Computed values

TiMn2Pt3 (space group Cmmm), (010) surface, 17.7 Å film | LDA (remark: not the ground state) | work function 4.53 eV
ZnCaBaP2 (100) (space group Cmc21, no. 36), film thickness 6.3 Å | HSE06 | calculated band gap 1.28 eV
Lu2S3O (space group Cm) | r2SCAN | transverse speed of sound in a polycrystal 2.308 km/s | elastic Debye temperature 284.3 K
CuAl2-type Fe2B (101), film thickness 6.4 Å | PBEsol | density of states within about 0.2 eV of the Fermi level 0.838 states/eV per atom | spin polarisation near the Fermi level -35.26 % | largest spin moment on one atom 2.464 μB